PBE run on monoclinic Cd₃SSeTe (Cm), Cm-ordered, unlike-pair fraction 57% finished: formation energy per atom = -0.55 eV atom⁻¹
PBEsol run on monoclinic HfV₃O₈ (P2/m) finished: formation energy per atom = -2.69 eV atom⁻¹
PET-OMat-S (machine-learned potential) run on trigonal Co₅AgNi₄ (P3m1) finished: formation energy per atom = 0.11 eV atom⁻¹
LDA run on tetragonal HfNbN₂ (I4₁/amd) (remark: doubtful: it includes the strain energy of another functional's geometry) finished: formation energy per atom = -2.00 eV atom⁻¹
PBEsol run on LuVIn (Fmm2) finished: formation energy per atom = 0.03 eV atom⁻¹
PW91 run on YBi2 (Cmce) finished: formation energy per atom = -0.58 eV atom⁻¹
PBE run on tetragonal LaNi₉Si₄ (I4/mcm) finished: formation energy per atom = -0.59 eV atom⁻¹
r2SCAN+D3(BJ) run on hexagonal bismuth monoselenide (P6₃/mmc) (remark: doubtful: it includes the strain energy of another functional's geometry) finished: formation energy per atom = -0.14 eV atom⁻¹ [experiment: BiSe (P-3m1): formation enthalpy = -0.228 eV/atom (298.15 K, solution calorimetry)]